Simulation summary

HSE06 on r²SCAN geometries run on amorphous In-Ga-Zn oxide (In:Ga:Zn = 1:3:2), O atom (bonded to 1 In and 2 Ga; 3.95 Å from the defect) at an O vacancy (charge +2; the missing O was bonded to 2 In and 1 Ga; nearest metals Ga at 2.0 Å, Ga at 2.4 Å, In at 2.4 Å, In at 3.0 Å and Ga at 3.0 Å) (remark: such values missed their lab check; a learned potential made the glass; includes a lasting rearrangement of the glass) finished: quadrupole coupling C_Q of ¹⁷O = 4.94 MHz
transition-state theory with Eckart tunneling on PW6B95-D3(BJ)//ωB97X-D3(BJ) run on abstraction ZnCl2(g) + CH3(g) → ZnCl(g) + CH3Cl(g) finished: log10 of the rate constant in cm³ molecule⁻¹ s⁻¹ (100 °C, high-pressure limit) = -22.7, log10 of the rate constant in cm³ molecule⁻¹ s⁻¹ (200 °C, high-pressure limit) = -20.3, log10 of the rate constant in cm³ molecule⁻¹ s⁻¹ (300 °C, high-pressure limit) = -18.8, log10 of the rate constant in cm³ molecule⁻¹ s⁻¹ (400 °C, high-pressure limit) = -17.6
r²SCAN+rVV10 run on a 6-atom Cu cluster on hydroxylated α-Al2O3(0001), with 15.3 bridging OH per nm², lowest form found, unreacted with the surface (remark: this method missed its lab check) finished: binding energy per atom against isolated adatoms (positive if bound) = 1.44 eV, energy to detach one atom as an isolated adatom = 2.43 eV, energy per atom relative to the bulk metal = 1.59 eV, binding energy per atom against free atoms (positive if bound) = 2.54 eV, energy to split into adsorbed clusters of 4 and 2 atoms = 2.35 eV, energy to split into adsorbed clusters of 3 and 3 atoms = 3.25 eV
PBE0-D3(BJ) run on gas-phase reaction Sn(CF3)Cl3 → Sn(CF3)Cl2 + Cl finished: Sn-Cl distance to the leaving ligand in the reactant = 2.296 Å, total Wiberg-Mayer bond order to the leaving ligand = 0.86, relaxed force constant of the bond that breaks = 246 N/m, Bader charge on the leaving ligand in the reactant = -0.53 e, electronic dissociation energy to unrelaxed fragments = 361 kJ/mol
RPBE//rev-vdW-DF2 run on Sc(N(CH3)2) adsorbed on Al/Sc-terminated Al3Sc(111) (remark: the same calculation in rev-vdW-DF2 missed its lab check) finished: formation energy (against Sc(s), CH4(g), NH3(g) and H2(g)) = 1.67 eV
DFT (PBEsol) run on ZnInGaO4 in R3m, F-for-O substitution, ordered configuration, O site with Ga_1Zn_3 coordination, +1 charge state (remark: its small supercell probably lowers the symmetry) finished: on-site force constant of F (softest direction) = 3.3 eV/Å², on-site force constant of F (intermediate direction) = 5.5 eV/Å², on-site force constant of F (stiffest direction) = 5.5 eV/Å²
RPBE//rev-vdW-DF2 run on reaction Ni(dmap)2* + H* → Ni(dmap)* + Hdmap* on Ni-terminated δ-Ni2Si(100) (axes b < a < c), Hdmap: 1-dimethylamino-2-propanol, dmap: 1-dimethylamino-2-propoxide (remark: this method puts whole depositions too far uphill) finished: reaction energy (each species adsorbed separately) = -1.71 eV
ωB97M-V/C-PCM//B3LYP-D4 run on aqueous reaction Si(NH2)2F-NHSiH3 + F⁻ (Si–N cleavage, SiN_x cluster model), no further explicit waters, etchant at 1 mol/L, associative path (remark: this method missed its lab check; with so few waters the separated reactants lie too high, so the etchant seems too reactive) finished: Gibbs energy of the reactant complex relative to the separated reactants (25 °C) = -4.0 kJ/mol, Gibbs energy of the first transition state relative to the separated reactants (Si-F forms, 25 °C) = 11.8 kJ/mol, Gibbs energy of the intermediate relative to the separated reactants (adduct, 25 °C) = -59.1 kJ/mol, Gibbs energy of the second transition state relative to the separated reactants (Si-N breaks, 25 °C) = 66.5 kJ/mol, Gibbs energy of the product complex relative to the separated reactants (25 °C) = 38.0 kJ/mol
RPBE at r²SCAN's lattice run on alpha-quartz SiO2, Mg-for-Si substitution complexed with a C-for-O substitution, defect charge 0, C1 point symmetry (remark: the ground state's spin is unsure) finished: bond length C-O (at the defect) = 1.365 Å
B3LYP-D4/C-PCM run on intermediate in the aqueous cleavage of the Si-O bond of Si(OH)3-OHf(OH)3 (a cluster model of a silicate of Hf) by H3PO4, 3 further explicit waters, etchant at 1 mol/L, associative path; at this point: adduct finished: Si-O distance (bond to the leaving group) = 1.825 Å
RPBE//rev-vdW-DF2 run on Ru(chd) adsorbed on Ru(0001), chd: 1,3-cyclohexadiene (remark: the same calculation in rev-vdW-DF2 missed its lab check) finished: formation energy (against Ru(s), CH4(g) and H2(g)) = 7.22 eV
PBEsol on HSE06 geometries run on monoclinic HfO2, vacancy on the O sublattice complexed with a Mg-for-Hf substitution, charge -1, spin 1/2, on the O site with 3 Hf at a mean 2.08 Å, about C1 symmetry, nucleus: O with 2 Hf at 1.99 to 2.01 Å and 1 Mg at 2.11 Å, 3.63 Å from the atom with the most spin finished: isotropic ¹⁷O hyperfine coupling a = -12.7 MHz, axial ¹⁷O hyperfine coupling b (A∥ = a + 2b) = -1.91 MHz, quadrupole coupling eQVzz/h of ¹⁷O = 0.93 MHz, net spin on the atom (in its Voronoi cell) = 0.031 electrons
r²SCAN+rVV10 run on one Ta atom on free-standing monolayer 1H-MoSe2 with two Se vacancies, one in each face and as close as they can be (remark: this method missed its lab check) finished: binding energy (at its deepest site, against the free atom, positive if bound) = 6.61 eV, energy relative to the free atom (at the transition state for passing through) = -4.62 eV, energy relative to bulk Ta (at its deepest site) = 1.70 eV, energy relative to bulk Ta (at the transition state for passing through) = 3.69 eV, energy relative to an adatom on the pristine sheet (at its deepest site) = -4.09 eV, energy relative to an adatom on the pristine sheet (at the transition state for passing through) = -2.11 eV
transition-state theory on RPBE//r²SCAN+rVV10 run on Ge(100)-(2×1), with one H on each dimer atom, reaction Ge-H* + TiCl4 → Ge-TiCl3* + HCl (ligand exchange on a hydrogen-ended surface), 1.28 nm² cell (remark: not checked against measurements) finished: log10 of the rate of crossing the barrier in s⁻¹ (from the gas at 1 Torr, per free site, 100 °C) = -24.3, log10 of the rate of crossing the barrier in s⁻¹ (from the gas at 1 Torr, per free site, 200 °C) = -18.8, log10 of the rate of crossing the barrier in s⁻¹ (from the gas at 1 Torr, per free site, 300 °C) = -15.2, log10 of the rate of crossing the barrier in s⁻¹ (from the gas at 1 Torr, per free site, 400 °C) = -12.6
rev-vdW-DF2//r²SCAN+rVV10 run on OH-covered wurtzite CoO(0001) (5.7 bridging OH/nm²) as a model for the native oxide on Co, full inhibitor layer of aniline (bound by aniline + OH* → C6H6N* + H2O), 1.40 nm² supercell, coverage of 3.6 molecules/nm² (remark: r2SCAN+rVV10 missed its lab check on layers' densities and losses; the layer with a gap isn't in its best packing; this method nearly closes the oxide's gap) finished: reaction energy of putting back the most weakly held molecule = -0.18 eV
r²SCAN+rVV10 run on freestanding (0001)-oriented film of wurtzite AlN (P63mc, 3 cation layers thick), 2×2 surface unit cell (33 Å²) with 3 each of OH⁻ and H⁺ adsorbed on the positive and negative sides, respectively (remark: not checked against measurements; sensitive to the arrangement of H; the k-mesh can miss a band edge) finished: ionisation energy (polarization's positive face) = 5.14 eV, ionisation energy (polarization's negative face) = 4.30 eV, electron affinity (polarization's positive face) = 1.83 eV, electron affinity (polarization's negative face) = 0.99 eV, theoretical band gap (counting any surface states) = 3.3 eV
r²SCAN+rVV10 run on H-passivated Si(110) slab, one H per top Si atom, with 4.8 HF per square nanometre adsorbed on it, removal of one surface atom as SiF3(g), in-plane supercell area: 1.25 nm2 (remark: not checked against measurements; a rebuilt layer, which a real surface needn't reach; an upper bound) finished: removal energy (at the easiest site found, with any ligands taken from the surface) = 3.02 eV
r²SCAN+rVV10 run on HfCl4/m-ZrO2(-111) adsorption system, fluorinated surface with 18.0 fluorine atoms/nm², adsorbed without dissociation, 0.75/nm² (remark: the surface is metastable, as it has a lower form; a bond of the surface opens) finished: net Bader charge on the adsorbate = 0.13 e, vacuum level shift on adsorption = 0.57 eV
RPBE//rev-vdW-DF2 run on Ru(CH3C(CH)C(CH2)CH3) adsorbed on Ru/Si-terminated CsCl-type RuSi(110) (remark: the same calculation in rev-vdW-DF2 missed its lab check) finished: formation energy (against Ru(s), CH4(g) and H2(g)) = 7.61 eV
RPBE run on Cu adatom on Al-terminated D513 Cu2Al3(0001), surface reconstruction not considered (remark: not checked against measurements; another, rearranged cut of this plane is lower; this ideal face wouldn't be stable in equilibrium) finished: effective formation energy (against the bulk, stoichiometric crystal at 300 °C) = 0.05 eV
RPBE//rev-vdW-DF2 run on surface reaction CH2C(C)O* + O* ⟶ CHC(C)O* + OH* on the Mo(110) slab finished: activation barrier from the separately adsorbed reactants = 1.90 eV
CCSD(T)//ωB97X-D3(BJ) run on gas-phase dissociative ionization e⁻ + Al(vinyl)2 → Al(vinyl) + C2H3⁺ + 2 e⁻ (remark: not checked against measurements) finished: thermochemical threshold energy at 0 K = 10.83 eV
ωB97M-V//PBE0-D3(BJ) run on the gas-phase reaction InMe2(NiPr2) → InHMe2 + iPrN=CMe2 (remark: not checked against measurements) finished: reaction enthalpy at 298 K = 84.4 kJ/mol, Gibbs energy of reaction at 298 K and 1 bar = 27 kJ/mol, Gibbs energy of reaction at 500 K and 1 bar = -13 kJ/mol, Gibbs energy of reaction at 700 K and 1 bar = -53 kJ/mol
PBEsol + Boltzmann transport with a constant mean free path run on LaCu2Si2 in I4/mmm, r2SCAN structure (remark: the same calculation in r2SCAN missed its lab check) finished: apparent carrier density from the size of the mean Hall coefficient at 295 K = 1.86 ×10²² cm⁻³, Hall mobility at 295 K per nm of mean free path = 2.22 cm²/(V s)
transition-state theory on rev-vdW-DF2//r²SCAN+rVV10 run on clean TiN(100), reaction Ru(EtCp)(dmpd) → Ru(EtCp)* + dmpd* (Ru(EtCp)(dmpd) = (2,4-dimethylpentadienyl)(ethylcyclopentadienyl)ruthenium) at a full inhibitor layer of ethanol (bound by EtOH → C2H5O* + ½ H2; 6.7 per nm²), surface cell area 1.78 nm², p = 10 Pa (remark: not checked against measurements; a surface atom is drawn up, over an unknown barrier; from a constrained structure, not a true saddle; with estimated vibrations) finished: log10 of the rate constant of the reaction from the adsorbed state in s⁻¹ (250 °C) = -59.0
r²SCAN (VASP) run on C in Fd-3m, Sb_C at the ISF on the (111) plane, in the q = +1 charge state (remark: not checked against measurements) finished: segregation energy (on the site nearest the fault plane, negative if bound) = -0.799 eV
hybrid DFT (HSE06) run on tetragonal (P42/nmc) HfO2 with Al on 3.12% of the cation sites and F on 1.56% of the anion sites, stress-free, one quasi-random Hf31AlO63F cell (remark: not checked against measurements; the tetragonal cell is distorted, and is tetragonal only on average) finished: mean optical permittivity = 4.33
DFT (PBEsol) run on F_O substitutional defect in an Ru(0001)/amorphous Al2O3/Ru(0001) metal-insulator-metal stack, distance to the outermost electrode plane 2.4 Å, interface 1, neighbours: 2 Al, 1 Ru, sheet density 10.5×10¹³ cm⁻² (remark: one site in one model; not checked against measurements) finished: formation energy at the electrode's Fermi level (against F2 molecules and O2 molecules) = 0.12 eV
a collision-limit estimate on ωB97M-V//PBE0-D3(BJ) run on gas-phase reaction Si(NHtBu)(OMe)3 → Si(OMe)3 + NHtBu (remark: not checked against measurements) finished: log10 of an upper bound on the high-pressure rate constant in s⁻¹ (200 °C) = -31.1, log10 of an upper bound on the high-pressure rate constant in s⁻¹ (300 °C) = -22.1, log10 of an upper bound on the high-pressure rate constant in s⁻¹ (400 °C) = -15.7
ωB97M-V//ωB97X-D3(BJ) run on CF3⁻ loss from Sb(CF3)3⁻ to form Sb(CF3)2 in the gas phase (remark: not checked against measurements) finished: dissociation energy at 0 K = 1.92 eV
r²SCAN + dilute-defect thermodynamics run on AuAl in P21/m, native Al interstitial, beta = 92° (remark: not checked against measurements) finished: effective formation energy at low temperature (stoichiometric crystal) = 2.00 eV
optB88-vdW//r²SCAN+rVV10 run on hydroxylated rutile SnO2(110), with 4.7 terminal OH and 4.7 bridging OH per nm², reaction O-H* + SiMe3(NMe2) → O-SiMe3* + HNMe2 (SiMe3(NMe2) = (dimethylamino)trimethylsilane), 1.29 nm² periodic slab model (remark: not checked against measurements; sensitive to the slab's thickness) finished: reaction energy (from the separated reactants to the adsorbed products) = -0.98 eV, reaction energy (from the separated reactants to the separated products) = -0.37 eV, reaction energy (from the separated reactants to the separated products, with the surface annealed) = -0.83 eV, desorption energy of the gaseous product = 0.62 eV